Computed values

compound  symmetry  case  method  remark  result
In4S3Se3  C2  (100) surface, 19.6 Å film  r2SCAN  -  surface energy γ 0.4 J m-2
tetragonal MoPd6Al  #123  -  LDA  -  N(E) within ~0.4 eV of E_F 0.706 states/eV per atom
HfNi2As2  P-3m1  (11-20) surface, 7.9 Å film  MS1  doubtful: it includes the strain energy of another functional's geometry  surface energy γ 1.3 J m-2
orthorhombic Y2Pt  #62  substitutional Pd on the Pt site, 1 in 8  r²SCAN+SOC  doubtful: it includes the strain energy of another functional's geometry  substitution energy E_sub 1.1 eV
orthorhombic GaAlSb2(1 0 0) surface  #31  8.7 Å film  MS1  doubtful: it includes the strain energy of another functional's geometry  surface energy γ 0.5 J m-2
tetragonal WPt8(0 0 1) surface  #139  7.8 Å film  WC  doubtful: it includes the strain energy of another functional's geometry  surface energy γ 2.7 J m-2
rhombohedral BaPt2CuGa4  #166  neutral Ba-site vacancy, 32-atom cell  PBEsol  -  N(E) within ~0.4 eV of E_F 0.373 states/eV per atom
Al7P4Sb3  R3  neutral Al vacancy (site 1 of 3), 42-atom cell, from the pure elements  LDA  doubtful: it includes the strain energy of another functional's geometry  E_f 4.5 eV
trigonal In3AlAsSb3  #156  substitutional Sn on the Al site, 1 in 4  PBEsol  -  substitution energy E_sub 0.4 eV
In7Te10  R32  Pb substituting for Te (site 4 of 5), 1 in 20  r2SCAN  -  substitution energy E_sub 1.5 eV
rhombohedral CsTcCl6  #166  neutral Tc-site vacancy, 32-atom cell  r²SCAN+SOC  -  N(E) within ~0.4 eV of E_F 1.168 states/eV per atom
AgAuSn  F-43m  neutral Sn interstitial, 24-atom cell, from the pure elements  AM05  doubtful: it includes the strain energy of another functional's geometry  E_f 0.5 eV